{"compound": "Ba2MgAu3Al4", "space_group": "P-4m2", "method": "DFT (r2SCAN)", "interband contribution to ε2 at 3 eV": 8.9, "interband contribution to ε2 at 5 eV": 5.6}
{"compound": "Li2GeF6", "space_group": "P42/mnm", "method": "DFT (r2SCAN)", "shear modulus [GPa]": 35.1, "Young's modulus E [GPa]": 87.8, "Poisson's ratio (μ)": 0.25, "calculated density [g/cm3]": 3.66, "B [GPa]": 59.0, "A^U": 0.34}
{"compound": "Ba₃MgH₈", "space_group": "P6₃mc, hexagonal", "method": "hybrid DFT (HSE06)", "calculated direct band gap [eV]": 3.96, "calculated SOC-corrected band gap [eV]": 3.62}
{"compound": "Zr₃TiCo₃", "space_group": "C2/m, monoclinic", "method": "DFT (r2SCAN)", "atomic volume [Å3/atom]": 16.4}
{"compound": "CaBi3Ru4O14", "space_group": "C2", "method": "DFT (r2SCAN)", "n(Bi 6s) per atom summed over filled states": 1.8, "centroid of the occupied Bi 6s PDOS (EF = 0) [eV]": -9.38, "n(Bi 6p) per atom summed over filled states": 1.3, "centroid of the occupied Bi 6p PDOS (EF = 0) [eV]": -5.04, "n(Ru 4d) per atom summed over filled states": 5.8, "centroid of the occupied Ru 4d PDOS (EF = 0) [eV]": -3.70}
{"compound": "RbGdSe₂", "space_group": "P6₃/mmc, hexagonal", "method": "r2SCAN+rVV10", "formation enthalpy [eV/atom]": -2.01}
{"compound": "Dy₂MgSi₂", "space_group": "P4/mbm, tetragonal", "method": "DFT (r2SCAN)", "CIELAB lightness": 75, "CIE a*": -2, "b* coordinate in CIELAB colour space": 0.00, "CIE 1976 a,b chroma": 2}
{"compound": "LaRh₂P₂", "space_group": "P4/nmm, tetragonal", "method": "DFT (r2SCAN)", "interband contribution to ε2 at 0.5 eV": 51, "interband contribution to ε2 at 0.75 eV": 34, "interband contribution to ε2 at 1 eV": 22, "interband contribution to ε2 at 1.25 eV": 19, "interband contribution to ε2 at 1.5 eV": 22, "interband contribution to ε2 at 2 eV": 16}
{"compound": "C₅H₇N₃O₂", "space_group": "P-1, triclinic", "method": "r2SCAN+rVV10 shifted to the HSE06 gap", "direct optical absorption onset E_onset at 1 μm⁻¹ [eV]": 5.31, "calculated onset–gap separation (E_onset − E_gap) [eV]": 0.13, "direct optical absorption onset E_onset at 10 μm⁻¹ [eV]": 5.45, "linear absorption coefficient (direct transitions, 589 nm) [per μm]": 0.00, "limiting efficiency of a 0.5-micrometre-thick solar cell based on the direct absorption spectrum [%]": 0.0}
{"compound": "Zr3Te2S4", "space_group": "P3m1", "method": "hybrid DFT (HSE06)", "calculated E_gap [eV]": 0.00}
{"compound": "Ni2MnFe3(PO4)6", "space_group": "R3", "method": "r2SCAN+U", "⟨q_Bader⟩(Ni) [e]": 1.47, "⟨q_Bader⟩(Mn) [e]": 2.14, "⟨q_Bader⟩(Fe) [e]": 2.07, "⟨q_Bader⟩(P) [e]": 3.90, "⟨q_Bader⟩(O) [e]": -1.45}
{"compound": "LaNiPt2Al4", "space_group": "R-3m", "method": "DFT (r2SCAN)", "n(Pt 5d) per atom summed over filled states": 9.0, "centroid of the occupied Pt 5d PDOS (EF = 0) [eV]": -4.32, "n(Al 3p) per atom summed over filled states": 2.2, "centroid of the occupied Al 3p PDOS (EF = 0) [eV]": -3.95}
{"compound": "SrAuIn₆", "space_group": "P4/mmm, tetragonal", "method": "DFT (r2SCAN)", "absorption cross section per unit volume of a small sphere in water from 400 to 700 nm [μm²/μm³]": 11, "absorption cross section per unit volume of a small sphere in water from 700 to 1350 nm [μm²/μm³]": 4.3}
{"compound": "Ba₂Ir₂In", "space_group": "C2/c, monoclinic", "method": "DFT (r2SCAN)", "absorption cross section per unit volume of a small sphere in water from 400 to 700 nm [μm²/μm³]": 14, "absorption cross section per unit volume of a small sphere in water from 700 to 1350 nm [μm²/μm³]": 4.9}
{"compound": "K₂Zr₃Cl₉", "space_group": "C2/m, monoclinic", "method": "r2SCAN+rVV10", "net magnetization [μB/atom]": 0.14}
{"compound": "Ba₂Pt₄CuZn₃", "space_group": "P-4m2, tetragonal", "method": "DFT (r2SCAN)", "interband contribution to ε2 at 0.5 eV": 47, "interband contribution to ε2 at 0.75 eV": 51, "interband contribution to ε2 at 1 eV": 36, "interband contribution to ε2 at 1.25 eV": 31, "interband contribution to ε2 at 1.5 eV": 22, "interband contribution to ε2 at 2 eV": 15}